DFT results

MACE-MPA-0 (machine-learned potential) run on HfNi2Cu (space group P4/mmm) (remark: without LO-TO splitting) finished: highest phonon wavenumber at q = 0 (without LO–TO splitting) = 191 1/cm
PET-MAD-S 1.6+D3(BJ) (machine-learned potential) run on AlIn4AsSb4 (space group No. 160) finished: C44 = 19.75 GPa, Poisson's ratio from the Hill-averaged bulk and shear moduli = 0.301, theoretical Vickers hardness (H_v, empirical model) = 3.323 GPa, aggregate compressional wave velocity V_P = 3.770 km/s, speed of sound (shear waves, polycrystal) = 2.010 km/s, θ_D^el = 210.7 K
PBEsol run on Be2CdZnSe2S2 (space group C2) finished: incompressibility = 74 GPa
MACE-MPA-0 (machine-learned potential) run on Mg3HgS3Se (space group No. 160) finished: mean atomic volume = 25.1 Å3/atom
r2SCAN run on MoCr3W2 (space group No. 38) (remark: without LO-TO splitting) finished: highest phonon wavenumber at q = 0 (without LO–TO splitting) = 337 1/cm
r2SCAN run on Hf3ZrCN3 (space group Pm-3m), +1.6% biaxial strain in the (110) plane (remark: without LO-TO splitting) finished: highest phonon wavenumber at q = 0 (without LO–TO splitting) = 563 1/cm
MS-B86bl run on InZnTiHf (space group No. 99), +1.2% equibiaxial strain in (001) finished: density of states N(E) averaged over approximately E_F ± 0.2 eV = 0.975 states/eV per atom, average v_F = 2.549 10⁵ m/s, strain-induced change in total energy = 1.641 meV per atom, average in-plane stress (tensile positive) = 1.070 GPa
HSE06 run on hexagonal lithium antimonide finished: calculated energy band gap = 0.91 eV; vs experimental value: band gap 1.0 eV (hexagonal, n-type photocathode)
HSE06+D3(BJ) run on GaInSTe (space group No. 164), -0.5% equibiaxial strain in (0001) finished: calculated lowest direct bandgap = 0.459 eV, strain-induced change in total energy = 0.382 meV per atom, average in-plane stress (tensile positive) = -0.465 GPa
MVS run on TlLi2AsS4 (space group No. 121) finished: hole effective mass (harmonic mean over directions) = 0.770 mₑ
PBEsol run on Cu3Si (space group P4/mmm) finished: density = 7.709 g/cm3, mean NN distance = 2.544 angstrom, cell parameter a = 2.571 angstrom, unit-cell parameter c = 7.128 angstrom, average first-shell bond length around the Cu site = 2.607 angstrom
PBEsol run on HfAgNiCu (space group Pmmm), on the lattice of HfRhNiCu finished: magnetic moment = 0.00 μB/atom
r2SCAN run on HgPbNa2Cl6 (space group No. 146), -0.75% [1-100] uniaxial strain finished: calculated lowest direct bandgap = 3.064 eV
PET-OMat-S (machine-learned potential) run on KLi2P (space group R3m) finished: mean atomic volume = 23.9 Å3/atom
r2SCAN run on Si5Se7 (space group No. 12) (remark: doubtful: it relaxed to a cell whose proportions differ from the given one's by over 8%) finished: incompressibility = 23 GPa
PET-OMAD-S (machine-learned potential) run on Sr3P2 (space group P-3m1) finished: formation energy per atom = -1.06 eV per atom; vs experimental value: Sr3P2 (phase not stated): formation enthalpy -152 kcal/mol, or -1.32 eV/atom (298 K)